Computed values

r²SCAN predicts that the 24 In atoms in amorphous ternary oxide containing indium and gallium in a mole ratio of 1 to 2 (pristine, quenched model 6) (remark: not checked against measurements; a learned potential made the glass) has a one-sigma scatter of initial-state 1s BE shifts among In atoms of 0.30 eV, a most negative deviation of the initial-state indium 1s binding energy from its mean of -0.59 eV and a largest upward shift of the In 1s core-level binding energy from its site-averaged value (initial-state model) of 0.63 eV.